crystal & symmetry & system & theory & remark & largest atomic spin magnetic moment [Bohr magnetons] \\
\hline
VSnO4 & Cmmm & 1 + 1 superlattice & AM05 & - & 0.990 \\
CsGdSSe & P2/c & (2,2) superlattice & HSE12s & - & 7.039 \\
CoGa$_{2}$MgSr & P4/mmm & - & HSE06 & doubtful & 1.215 \\
Cs2MoBr6 & P-3m1 & - & HSE06 & - & 1.747 \\
NdCo2In & Pmma & - & PBEsol & - & 2.959 \\
Gd$_{2}$MoO$_{2}$ & I4/mmm & - & HSE06 & - & 6.865 \\
ordered AmOBr$_{0.5}$Cl$_{0.5}$ & P4mm & (1,1) superlattice & TM & - & 5.993 \\
LaCmBr3Cl3 & P-6 & 1 + 1 superlattice & MVS & - & 6.575 \\